DFT results

| crystal | system | functional | remark | result |
|---|---|---|---|---|
| the reaction BH3* → BH2* + H* on Ru(0001) precovered with 11.8 O per nm² | 1.02 nm² cell | rev-vdW-DF2 | not checked against measurements | energy change of the surface reaction, each species adsorbed on its own -0.06 eV |
| the reaction NH3* → NH2* + H* on Al/Cu-terminated η2-CuAl(001) (axes b < c < a) | - | optB88-vdW//rev-vdW-DF2 | not checked against measurements | energy change of the surface reaction, each species adsorbed on its own -0.50 eV |
| porous organosilicate glass (SiCOH) with a CH3:Si ratio of 2:3 (Si27C18O45H54 model) | reaction Si-O + H2S → Si-SH + H-O of one molecule with one Si-O bond, at one 1.63 Å bond picked as typical, with the attacked Si bonded to 3 O and 1 C, and the leaving O to 2 Si at an angle of 143° to the bond | PBE0-D3(BJ) on r2SCAN+rVV10 geometries | the same calculation in r2SCAN+rVV10 missed its lab check on reaction energies; the glass is a bond-switching model | reaction energy relative to the gas-phase molecule and the pristine glass (negative = exothermic) 0.70 eV |
| reaction CH3C(O)2CHC(CH3)O* + O* → CH3C(O)2CHC(CH2)O* + OH* on the Rh(100) surface | - | rev-vdW-DF2 | not checked against measurements | energy change of the surface reaction, each species adsorbed on its own -0.58 eV |
| ZrO2 in the amorphous state | reaction Zr-O + HBr → Zr-Br + H-O of one molecule with one Zr-O bond, at one 2.38 Å bond picked as typical, with the attacked Zr bonded to 6 O, and the leaving O to 4 Zr at angles of 86°, 92° and 92° to the bond | r2SCAN on r2SCAN+rVV10 geometries | the same calculation in r2SCAN+rVV10 missed its lab check on reaction energies; a learned potential made the glass; other bonds change too; the search is unsure in glasses with a metal; the molecule falls apart with no barrier | reaction energy relative to the gas-phase molecule and the pristine glass (negative = exothermic) 2.32 eV |
| CH2CHCHCH* dissociation to CH2CHCCH* + H* at the (100) surface of iridium | - | r2SCAN+rVV10//rev-vdW-DF2 | not checked against measurements | energy change of the surface reaction, each species adsorbed on its own -0.43 eV |
| Si36O75H6 model of amorphous SiO2 with a 1:6 OH-to-Si ratio | reaction Si-OH + CH3OH → Si-OCH3 + H2O of one molecule with one Si-OH bond, mean over 3 typical bonds | rev-vdW-DF2 on r2SCAN+rVV10 geometries | the same calculation in r2SCAN+rVV10 missed its lab check on reaction energies; the glass is a bond-switching model | reaction energy (relative to the gas-phase molecule and pristine glass, by-product in the gas phase, negative if exothermic) 0.14 eV |
| the reaction Hf(NH2)Cp2* → HfCp2* + NH2* on Hf/N-terminated HfN(100) | - | rev-vdW-DF2 | this method puts whole depositions too far uphill | energy change of the surface reaction, each species adsorbed on its own 0.51 eV |
| dissociation of adsorbed N(CH3)2 into adsorbed CH3NCH2 and H on Co/Si-terminated CoSi(100) at a preadsorbed Si coverage of 12.8 nm⁻² | 1.17 nm² cell | r2SCAN+rVV10//rev-vdW-DF2 | not checked against measurements; the surface itself rearranges; the slab's lower magnetic state isn't used | energy change of the surface reaction, each species adsorbed on its own 0.30 eV |
| fluorinated rutile SnO2(110), with 9.3 F per nm² | ligand transfer F* + Hacac → acac* + HF, which hands acac to a top Sn atom (originally bonded to 5 O and 1 F), 1.29 nm² cell | r2SCAN+rVV10 | not checked against measurements; sensitive to the slab's thickness | overall reaction energy for the lowest-energy surface structure found, separated reactants to separated products 0.04 eV |
| the reaction Cu(hfac)(cod)* → Cu(cyclo[CCH2CH2CHCHCH2CH2CH])(hfac)* + H* on Al/Cu-terminated θ-CuAl2(101) | cod: 1,5-cyclooctadiene, hfac: hexafluoroacetylacetonate | RPBE//rev-vdW-DF2 | this method puts whole depositions too far uphill | energy change of the surface reaction, each species adsorbed on its own 0.57 eV |
| InGaZnO4 in the amorphous state | reaction Zn-O + H2S → Zn-SH + H-O of one molecule with one Zn-O bond, at one 1.97 Å bond picked for a low transition state and for a low product, with the attacked Zn bonded to 4 O, and the leaving O to 2 Zn and 2 In at angles of 84°, 113° and 166° to the bond | PBE0-D3(BJ) on r2SCAN+rVV10 geometries | the same calculation in r2SCAN+rVV10 missed its lab check on reaction energies; a learned potential made the glass; other bonds change too; the search is unsure in glasses with a metal; the attacked bond doesn't fully break | reaction energy relative to the gas-phase molecule and the pristine glass (negative = exothermic) -0.42 eV |